Calculated properties

Formula	Symmetry	System	Method	Result
MgAs2O6	P-31m	-	vdW-DF-C09	lowest optical phonon at the zone centre (negative if imaginary) 165.8 cm⁻¹
MgGa2GeN4	I-42m	-	r²SCAN	lowest optical phonon at the zone centre (negative if imaginary) 208.1 cm⁻¹; mean lattice thermal conductivity at 300 K 86.42 W/(m K); lattice thermal conductivity across the c axis at 300 K 86.63 W/(m K); lattice thermal conductivity along the c axis at 300 K 86.01 W/(m K); mean lattice thermal conductivity at 300 K with a single isotope of each element 94.19 W/(m K)
β-As2Te3	-	[0001] axis strained uniaxially by -1.5%	r2SCAN+D3(BJ)	lowest optical phonon at the zone centre (negative if imaginary) -27.15 cm⁻¹
TiV4W	F-43m	-	PET-OMat-S (machine-learned potential)	lowest optical phonon at the zone centre (negative if imaginary) 159.3 cm⁻¹
MgAu2O4	I41/a	-	PBEsol	lowest optical phonon at the zone centre (negative if imaginary) -58.93 cm⁻¹; mean electronic relative permittivity 7.386; long-wavelength refractive index (mean over directions) 2.718
Sc2BAlN4	P3m1	-	r²SCAN	lowest optical phonon at the zone centre (negative if imaginary) -225.4 cm⁻¹; mean electronic relative permittivity 5.846; long-wavelength refractive index (mean over directions) 2.418; birefringence (extraordinary less ordinary index) -0.180
Hf3ZrO	Pm-3m	-	vdW-DF3-opt1	lowest optical phonon at the zone centre (negative if imaginary) 113.7 cm⁻¹
Na2LiSb	F-43m	-	optB88-vdW	lowest optical phonon at the zone centre (negative if imaginary) 105.7 cm⁻¹
stannite-type CuMn2InSe4	I-42m	ε_biax = -0.75% in the (001) plane	HSE06	lowest optical phonon at the zone centre (negative if imaginary) 59.16 cm⁻¹
Ga4C3	R-3m	ε_biax = +1.6% in the (0001) plane	r²SCAN	lowest optical phonon at the zone centre (negative if imaginary) 95.45 cm⁻¹
Ag2ZnPbSe4	I-4	keeping the Ag2ZnPbS4 lattice	r²SCAN	lowest optical phonon at the zone centre (negative if imaginary) -40.24 cm⁻¹
WNi2	Immm	ε_biax = +2% in the (001) plane	r²SCAN	lowest optical phonon at the zone centre (negative if imaginary) 127.0 cm⁻¹